Simulation summary

Crystal; System; Method; Mean r(Nb–O) [Å]; Mean r(Nb–N) [Å]; Shortest F···H contact between neighbouring molecules [Å]; Shortest C···H contact between neighbouring molecules [Å]; Shortest O···H contact between neighbouring molecules [Å]; Shortest Nb···C contact between neighbouring molecules [Å]
solid Nb(C8H5F3NO)(OiPr)4 (C8H5F3NO has SMILES [O-]C(=Cc1ccccn1)C(F)(F)F); P21/c molecular crystal with 4 formula units in the primitive unit cell; rev-vdW-DF2; 1.951; 2.388; 2.41; 2.77; 2.53; 4.33